Simulation summary

r2SCAN shifted to the HSE06 gap predicts that TlNbF6 (R-3, no. 148) has an onset of direct absorption at 1 per μm of 5.32 eV, a calculated onset above band gap of 0.00 eV, an onset of direct absorption at 10 per μm of 5.42 eV, a direct absorption at 589 nm of 0.00 per μm and an efficiency of an ideal solar cell 0.5 μm thick by direct absorption of 0.0 %. r2SCAN gives Fe5Al (Cmmm, no. 65) a formation energy of -0.10 eV per atom. r2SCAN gives LaCu7O12 (Im-3, no. 204) an electron density of states mass of 9.0 m_e, an effective density of conduction states at 300 K of 6.8e+20 per cm³, a distance to the next conduction band of its spin of 0.00 eV, a hole mass of 1.2 m_e, a hole density of states mass of 2.8 m_e and an effective density of valence states at 300 K of 1.2e+20 per cm³. r2SCAN predicts that PdPtP (Pnma, no. 62) has a states at the Fermi level per eV per atom of its element (Pd 4d) of 0.25, a states at the Fermi level per eV per atom of its element (Pt 5d) of 0.26 and a states at the Fermi level per eV per atom of its element (P 3p) of 0.30. r2SCAN predicts that Ni5Pt2Si3 (Cmc21, no. 36) has an electrons per atom (filled shells, Ni 3d) of 8.9, a band centre from the Fermi level (filled shells, Ni 3d) of -2.11 eV, an electrons per atom (filled shells, Pt 5d) of 9.0, a band centre from the Fermi level (filled shells, Pt 5d) of -4.05 eV, an electrons per atom (filled shells, Si 3p) of 3.0 and a band centre from the Fermi level (filled shells, Si 3p) of -4.93 eV. r2SCAN gives K3Hg4F12 (Im-3, no. 204) a mean Bader charge (K) of 0.91 e, a mean Bader charge (Hg) of 1.41 e and a mean Bader charge (F) of -0.70 e. r2SCAN predicts that YRh4In (F-43m, no. 216) has a states at the Fermi level of 1.07 per eV per atom. r2SCAN predicts that Ca2Pd3PtAs4 (P-4m2) has a field gradient Vzz (Ca) of -0.15 ×10²¹ V/m², a field gradient's asymmetry (Ca) of 0.20, a quadrupole coupling size (Ca) of 0.148 MHz and a highest NQR line (Ca) of 0.032 MHz.